alpha-Al$_{2}$O$_{3}$ (R$\bar{3}$c), Ru dopant on an Al site, charge +2, spin 3/2, about C3 symmetry by DD-PBE0 on HSE06 geometries => summed spin population Σρ(Al) 0.04 electrons, summed spin population Σρ(O) 0.80 electrons, summed spin population Σρ(Ru) 2.16 electrons
wurtzite AlN (P63mc), B on Al's site next to Li on Al's site, charge -1, spin 1/2, about C1 symmetry by DD-PBE0 on HSE06 geometries => summed spin population Σρ(Al) 0.01 electrons, summed spin population Σρ(B) -0.01 electrons, summed spin population Σρ(Li) 0.02 electrons, summed spin population Σρ(N) 0.98 electrons